Calculated properties

At the DFT (LDA) level, Hf2TiCoV4Ge4 (Amm2) (remark: doubtful: it includes the strain energy of another functional's geometry) shows an E<sub>mix</sub> (ref. HfTiV<sub>2</sub>Ge<sub>2</sub> and HfCoV<sub>2</sub>Ge<sub>2</sub>, both I4mm) of 21.48 meV atom⁻¹.